Calculated properties

## Tl₂ZnI₂Cl₂ (space group P2₁, no. 4)
SCAN results
remark: doubtful: it includes the strain energy of another functional's geometry
energy of mixing from Tl2ZnI4 and Tl2ZnCl4 in the P21 structure: 4.923 meV/atom

## Tl₂ZnI₃Cl (space group P2₁, no. 4)
PET-OMAD-S (machine-learned potential) results
remark: doubtful: the cell and its end members may not have kept one structure
energy of mixing from Tl2ZnI4 and Tl2ZnCl4 in the P21 structure: 3.562 meV/atom